First-principles data

Crystal; Space group; System; Functional; Mean electron mass [electron masses]; expt.
hexagonal ordered InTe0.5Se0.5; P63mc, No. 186; -; mTASK; 0.18; -
InAl3P3Sb; Pmm2; -1% uniaxial strain along [001]; rSCAN; 0.33; -
trigonal Hf2Sn3S4Se6; P3m1, No. 156; -; HSE06+D3(BJ); 0.48; -
Ba2TlPCl2; P-6m2; +4.5% biaxial strain in the (0001) plane; GGA-PBEsol; 0.30; -
orthorhombic ordered Zn0.5Cd0.5S0.25Se0.25Te0.5; Amm2, No. 38; -2.4% biaxial strain in the (001) plane; GGA-PBEsol; 0.07; -
monoclinic C3Cl3BrN2S3; P21/m, No. 11; -; LDA; 3.61; -
monoclinic ordered KBr0.8I0.2; C2/m, No. 12; on the lattice of Tl5Br4I; r²SCAN; 0.38; -
tetragonal ZnHfN2; I41/amd, No. 141; -; LDA; 0.38; -
hexagonal RaO; P63/mmc, No. 194; -; GGA-PBEsol; 0.23; -
Mg3Cd2ZnSe6; P3m1; -; GLLB-SC; 0.17; -
trigonal AgHf2N3; P-3m1, No. 164; -; HSE; 0.54; -
tetragonal CdSiN2; I-42d, No. 122; +2.4% biaxial strain in the (001) plane; GGA-PBEsol; 0.30; -
kyanite (Al2SiO5); P-1, No. 2; -2.4% uniaxial strain along [100]; r²SCAN; 0.42; -
tetragonal Ag2BiGaS4; I-42m, No. 121; -; r²SCAN; 0.61; -
tetragonal HgBr; I4/mmm, No. 139; -; r2SCAN+D3(BJ); 0.35; -
cubic Kr; Fm-3m, No. 225; at 8 GPa; MS1; 0.36; Kr (solid, Fm-3m) at ambient pressure: electron mass 0.5 m_e (from Wannier series of methyl iodide impurity, impurity absorption spectra)